We ran rev-vdW-DF2 on HfWO4 [Cmmm] and found that its average DOS within approximately ±0.2 eV of the Fermi level is 0.755 states/eV per atom.
When Co1 Ir2 Ni1(100) surface [I-4m2, #119] (d_slab = 5.4 Å) is calculated with GGA-PBEsol, the average DOS within approximately ±0.2 eV of the Fermi level is 1.578 states/eV per atom, the spin polarisation near the Fermi level is -12.70 % and the largest single-site spin moment (m_max) is 1.516 Bohr magnetons.
We ran r2SCAN meta-GGA on Co2 Sn1 U2(100) surface [P4/mbm, #127] (d_slab = 7.2 Å) (remark: doubtful) and found that its average DOS within approximately ±0.2 eV of the Fermi level is 0.898 states/eV per atom, its spin polarisation near the Fermi level is 47.90 % and its largest single-site spin moment (m_max) is 2.665 Bohr magnetons.
We ran DFT-LDA on Cu2 Ga1 Ti3(110) surface [P4/mmm, #123] (d_slab = 7.9 Å) and found that its average DOS within approximately ±0.2 eV of the Fermi level is 1.324 states/eV per atom.
We ran GGA-PBEsol on ordered Ba1.5Sr1.5Mg(100) surface [Immm, #71] (d_slab = 8.9 Å) and found that its average DOS within approximately ±0.2 eV of the Fermi level is 1.290 states/eV per atom.
When W(110) surface [Pm-3n, #223] (d_slab = 4.4 Å) is calculated with r2SCAN meta-GGA, the average DOS within approximately ±0.2 eV of the Fermi level is 0.950 states/eV per atom.
When Cd1 Sb2(0001) surface [P-3m1, #164] (d_slab = 11.0 Å) is calculated with r2SCAN meta-GGA, the average DOS within approximately ±0.2 eV of the Fermi level is 0.599 states/eV per atom.
When Ba1 Ga1(100) surface [I4/mmm, #139] (d_slab = 14.6 Å) is calculated with rVV10+SOC, the average DOS within approximately ±0.2 eV of the Fermi level is 1.020 states/eV per atom.
We ran GGA-PBEsol on Fe1 Ga4 Rh5(101) surface [P4/mmm, #123] (d_slab = 11.7 Å) and found that its average DOS within approximately ±0.2 eV of the Fermi level is 0.467 states/eV per atom, its spin polarisation near the Fermi level is -23.65 % and its largest single-site spin moment (m_max) is 3.210 Bohr magnetons.
We ran r2SCAN+D3(BJ) on ordered Ga0.5Al0.5As [Imm2, #44] and found that its average DOS within approximately ±0.2 eV of the Fermi level is 0.334 states/eV per atom.
When Ge1 Hf1(001) surface [Fm-3m, #225] (d_slab = 21.5 Å) is calculated with WC, the average DOS within approximately ±0.2 eV of the Fermi level is 0.221 states/eV per atom.
When Ca1 Ni1 Rh1 Si2(100) surface [I-4m2, #119] (d_slab = 5.9 Å) is calculated with GGA-PBEsol, the average DOS within approximately ±0.2 eV of the Fermi level is 0.512 states/eV per atom.
When Nb2 Ru5 Ta1(100) surface [Pbam, #55] (d_slab = 5.4 Å) is calculated with GGA-PBEsol, the average DOS within approximately ±0.2 eV of the Fermi level is 1.051 states/eV per atom.
When Mo1 N2 Ti3(110) surface [C2/m, #12] (d_slab = 11.3 Å) is calculated with r2SCAN meta-GGA, the average DOS within approximately ±0.2 eV of the Fermi level is 0.661 states/eV per atom.
When a (100) film of Ca2Ir2In (about 10 Å thick (on the ordered crystal's own axes)) is calculated with HSE06 hybrid DFT, the average DOS within approximately ±0.2 eV of the Fermi level is 0.348 states/eV per atom.
We ran r2SCAN meta-GGA on a film, in (100) orientation, of Mo1 Ta7 (film thickness ~9 Å, {110}-oriented with respect to the parent cubic axes, Cr in place of the outermost Mo) and found that its average DOS within approximately ±0.2 eV of the Fermi level is 1.134 states/eV per atom.
We ran r2SCAN meta-GGA on La1 Ni2 Sc1 Sn2(10-10) surface [P-3m1, #164] (d_slab = 15.3 Å) and found that its average DOS within approximately ±0.2 eV of the Fermi level is 0.639 states/eV per atom.
We ran PBEsol+SOC on Fe4 Ni5 Pd1(110) surface [Pmmm, #47] (d_slab = 4.1 Å) and found that its average DOS within approximately ±0.2 eV of the Fermi level is 1.123 states/eV per atom, its largest single-site spin moment (m_max) is 2.919 Bohr magnetons and its magnitude of the largest atomic orbital magnetic moment is 0.067 Bohr magnetons.
We ran r2SCAN meta-GGA on Co1 Ni2 Zn1(10-10) surface [R-3m, #166] (d_slab = 5.8 Å) and found that its average DOS within approximately ±0.2 eV of the Fermi level is 0.929 states/eV per atom, its spin polarisation near the Fermi level is -61.32 % and its largest single-site spin moment (m_max) is 2.086 Bohr magnetons.
When a 2D slab of Se6 Sn2 V1 [R-3, #148] (1-layer-thick film) is calculated with optB88-vdW (remark: doubtful: the cells may differ in a second way, such as a distortion that only some of them made, so their differences needn't come from the stated change), the average DOS within approximately ±0.2 eV of the Fermi level is 0.463 states/eV per atom.
We ran BEEF-vdW on Bi1 Se5 Y6(010) surface [C2/m, #12] (d_slab = 18.4 Å) and found that its average DOS within approximately ±0.2 eV of the Fermi level is 0.506 states/eV per atom.
We ran r2SCAN meta-GGA on a (001) film of Pt4NiCu4 (about 7 Å thick (on the ordered crystal's own axes)) and found that its average DOS within approximately ±0.2 eV of the Fermi level is 0.970 states/eV per atom.
We ran OFR2 on Pt5 Rh2(001) surface [C2/m, #12] (d_slab = 6.1 Å) and found that its average DOS within approximately ±0.2 eV of the Fermi level is 1.851 states/eV per atom.
We ran r2SCAN meta-GGA on a (110) film of CaSc4Pd5 (about 9 Å thick (on the ordered crystal's own axes), with Sr for the outermost Ca) and found that its average DOS within approximately ±0.2 eV of the Fermi level is 0.600 states/eV per atom.
When the (010) surface of Ni2SeTe2 [P-1] (10.6 Å film) is calculated with r2SCAN meta-GGA, the average DOS within approximately ±0.2 eV of the Fermi level is 0.693 states/eV per atom.
We ran r2SCAN meta-GGA on Cu1 Ga5 Ti4(101) surface [P4/m, #83] (d_slab = 13.1 Å) and found that its average DOS within approximately ±0.2 eV of the Fermi level is 0.668 states/eV per atom.
We ran HSE06 hybrid DFT on La1 Mg1 Pd1 [P-62m, #189] and found that its average DOS within approximately ±0.2 eV of the Fermi level is 0.595 states/eV per atom.
We ran optPBE-vdW on the (110) surface of Ir5InAl4 [P4/mmm] (8.4 Å film) and found that its average DOS within approximately ±0.2 eV of the Fermi level is 0.461 states/eV per atom.
When Ag1 Mg6 Pt2(10-10) surface [P-3m1, #164] (d_slab = 15.9 Å) is calculated with HSE12, the average DOS within approximately ±0.2 eV of the Fermi level is 0.276 states/eV per atom.
We ran DFT-LDA on Cu4 Si2 Y3 [C2/m, #12] and found that its average DOS within approximately ±0.2 eV of the Fermi level is 0.420 states/eV per atom.
We ran MS1 on Au1 La1 Si1 [P-6m2, #187] and found that its average DOS within approximately ±0.2 eV of the Fermi level is 0.655 states/eV per atom and its mean Fermi velocity ⟨v_F⟩ is 3.022 10⁵ m/s.
When the (11-20) surface of Zr2Se [P63/mmc] (6.9 Å film) is calculated with DFT-LDA, the average DOS within approximately ±0.2 eV of the Fermi level is 1.015 states/eV per atom.